{"formula": "SrAg(CO3)2", "sg": "C2/c, no. 15", "xc": "r²SCAN shifted to the HSE06 gap", "direct-transition absorption onset at α = 10 × 10⁴ cm⁻¹ [eV]": 1.49, "photovoltaic efficiency limit of a 0.5 μm film from direct optical transitions [%]": 29.4}
{"formula": "Eu2MgReO6", "sg": "P21/c", "xc": "r2SCAN", "Eu-5d N(EF) per eV per Eu atom": 0.054, "Eu-4f N(EF) per eV per Eu atom": 2.43, "Re-5d N(EF) per eV per Re atom": 1.13, "O-2p N(EF) per eV per O atom": 0.15}
{"formula": "Mg2Ni3Ge2", "sg": "Pmma", "xc": "r2SCAN", "mean Bader basin volume V_Bader of Mg [Å^3]": 6.1, "mean Bader basin volume V_Bader of Ni [Å^3]": 15.4, "mean Bader basin volume V_Bader of Ge [Å^3]": 22.6}
{"formula": "Li5Co3O8", "sg": "C2/m, no. 12", "xc": "r²SCAN+U", "net magnetic moment μ [μB/atom]": 0.00}
{"formula": "BaSiF6", "sg": "R-3m, no. 166", "xc": "r²SCAN shifted to the HSE06 gap", "direct-transition absorption onset at α = 1 × 10⁴ cm⁻¹ [eV]": 10.91, "theoretical energy difference ΔE (absorption onset minus band gap) [eV]": 0.74, "direct-transition absorption onset at α = 10 × 10⁴ cm⁻¹ [eV]": 11.43, "direct absorption coefficient at 589 nm [per μm]": 0.00, "photovoltaic efficiency limit of a 0.5 μm film from direct optical transitions [%]": 0.0}
{"formula": "wolframite-type ScTaO4", "sg": "P2/c, no. 13", "xc": "r²SCAN shifted to the HSE06 gap", "direct-transition absorption onset at α = 1 × 10⁴ cm⁻¹ [eV]": 5.90, "theoretical energy difference ΔE (absorption onset minus band gap) [eV]": 0.06, "direct-transition absorption onset at α = 10 × 10⁴ cm⁻¹ [eV]": 6.12, "direct absorption coefficient at 589 nm [per μm]": 0.00, "photovoltaic efficiency limit of a 0.5 μm film from direct optical transitions [%]": 0.0}
{"formula": "Y11Co4Al9", "sg": "Cmmm, no. 65", "xc": "r2SCAN", "formation energy from the elements [eV atom⁻¹]": -0.38}
{"formula": "C2H10CdCl4N2", "sg": "P21/c, no. 14", "xc": "r²SCAN+rVV10", "G-modulus [GPa]": 9.0, "Young's modulus [GPa]": 24.4, "Poisson ratio": 0.36, "calculated density [g/cm3]": 2.31, "inverse volume compressibility [GPa]": 29.2, "universal elastic anisotropy (AU)": 0.27}
{"formula": "Hf4Mn3Cu", "sg": "Pmmm, no. 47", "xc": "r2SCAN", "Fermi-level density of states g(EF) in the presence of SOC [per eV per atom]": 1.09, "cohesive energy Ec including the spin-orbit interaction [eV atom⁻¹]": 4.75}
{"formula": "CuAg5Ga4", "sg": "C2/m, no. 12", "xc": "r2SCAN", "450 nm reflectance [%]": 77, "550 nm reflectance [%]": 78, "633 nm reflectance [%]": 78, "650 nm reflectance [%]": 78}
{"formula": "Sr3Gd4O9", "sg": "R3", "case": "155Gd Mössbauer spectrum", "xc": "r2SCAN", "average isomer shift relative to the SmPd3 source [mm/s]": 0.44}
{"formula": "Ni8Al2Sn", "sg": "C2/m, no. 12", "xc": "r2SCAN", "DOS at the Fermi level [per eV per atom]": 0.76}
{"formula": "MgPt2O6", "sg": "P-31m, no. 162", "xc": "r2SCAN", "Pt-5d N(EF) per eV per Pt atom": 0.34, "O-2p N(EF) per eV per O atom": 0.26}
{"formula": "La2Ni3RuAs4", "sg": "P-4m2, no. 115", "xc": "r2SCAN", "magnetisation μ0M [T]": 0.045, "degree of spin polarisation at the Fermi energy [%]": 26}
{"formula": "K2InPu3O12", "sg": "C2", "xc": "r²SCAN shifted to the HSE06 gap", "theoretical energy difference ΔE (absorption onset minus band gap) [eV]": 0.00, "direct-transition absorption onset at α = 10 × 10⁴ cm⁻¹ [eV]": 2.25, "direct absorption coefficient at 589 nm [per μm]": 0.00, "photovoltaic efficiency limit of a 0.5 μm film from direct optical transitions [%]": 18.9}
{"formula": "La3Ga5HfO14", "sg": "P321, no. 150", "xc": "r²SCAN shifted to the HSE06 gap", "refractive index for 589 nm light polarised normal to the c axis": 1.92, "refractive index along the c axis at 589 nm": 1.94}
{"formula": "Ca2LaTaO6", "sg": "Pc, no. 7", "xc": "HSE06", "theoretical bandgap energy [eV]": 5.76}
{"formula": "Rh3Bi14", "sg": "Fddd, no. 70", "xc": "r²SCAN+rVV10", "formation energy from the elements [eV atom⁻¹]": -0.09}
{"formula": "LiLa2Pt4Ge3", "sg": "P-4m2, no. 115", "xc": "r2SCAN", "Ge 4s PDOS per atom integrated over occupied states": 1.4, "occupied Ge 4s band center relative to the Fermi level [eV]": -9.19, "Ge 4p PDOS per atom integrated over occupied states": 2.9, "occupied Ge 4p band center relative to the Fermi level [eV]": -3.60}
{"formula": "Y4Pd15Bi", "sg": "P4/mmm, no. 123", "xc": "r2SCAN", "450 nm reflectance [%]": 57, "550 nm reflectance [%]": 50, "633 nm reflectance [%]": 47, "650 nm reflectance [%]": 46}
{"formula": "CaMg2VF8", "sg": "Cmmm, no. 65", "xc": "r²SCAN+U", "bulk modulus K [GPa]": 96}
{"formula": "ScV2Ru3", "sg": "P4/mmm, no. 123", "xc": "r2SCAN", "imaginary dielectric function ε2 (interband only) at 0.5 eV": 64, "imaginary dielectric function ε2 (interband only) at 0.75 eV": 49, "imaginary dielectric function ε2 (interband only) at 1 eV": 30, "imaginary dielectric function ε2 (interband only) at 1.25 eV": 27, "imaginary dielectric function ε2 (interband only) at 1.5 eV": 31, "imaginary dielectric function ε2 (interband only) at 2 eV": 46}
{"formula": "CoGa3", "sg": "Pnma, no. 62", "xc": "r2SCAN", "nearest-neighbour bond length d(Co–Ga) [Å]": 2.41}
{"formula": "BaCaMgSbAs", "sg": "Cmc21, no. 36", "xc": "r²SCAN+rVV10", "magnitude of the Ca quadrupole coupling constant [MHz]": 1.47, "highest Ca NQR frequency [MHz]": 0.301, "EFG tensor eigenvalue Vzz for Mg [×10²¹ V/m²]": 0.78, "asymmetry parameter of the electric field gradient at Mg": 0.48, "magnitude of the Mg quadrupole coupling constant [MHz]": 3.75, "highest Mg NQR frequency [MHz]": 1.08}